DFT results

Q: What does r2SCAN meta-GGA give for Fe3 Ga1 Sn2 in P6/mmm?
A: The maximum site-projected spin moment is 2.479 μB.

Q: What does r2SCAN meta-GGA give for Li1 O1 P1 Sr2 in P4/mmm?
A: The formation energy per atom is -1.83 eV atom⁻¹.

Q: What does PET-MAD-S 1.6 (machine-learned potential) give for Li2O in P42/mnm (+1.5% uniaxial strain along [100])?
A: The strain energy is 0.216 meV atom⁻¹ and the σ (uniaxial, tension positive) is 0.489 GPa.

Q: What does SOGGA11 give for Ba2 O6 Ru1 Sr1 in I4/m (remark: not the ground state)?
A: The cell volume per atom is 16.2 Å³ per atom.

Q: What does MACE-MPA-0 (machine-learned potential) give for Ag1 Cd1 Cs1 O2 in C2/m?
A: The bulk elastic modulus is 24 GPa.

Q: What does AM05 give for PbMgSnTe3 in Imm2 (remark: doubtful: the gap is so narrow that the bands may be crossed or inverted)?
A: The calculated minimum direct band gap is 0.939 eV.

Q: What does PET-MAD-S 1.6+D3(BJ) (machine-learned potential) give for LiCa2NSe in P4/mmm?
A: The elastic stiffness constant C$_{44}$ is 47.32 GPa, the Poisson's ratio (Voigt–Reuss–Hill average) is 0.171, the v$_L$ (polycrystal) is 6.411 km/s, the speed of sound (shear waves, polycrystal) is 4.040 km/s and the elastic-constant Debye temperature T$_D$ is 504.6 K.

Task: estimate the r2SCAN+rVV10+SOC result for Mn1 Pt1 Te4 in P2/m (remark: not the ground state).
Answer: net spin moment 0.57 Bohr magnetons per atom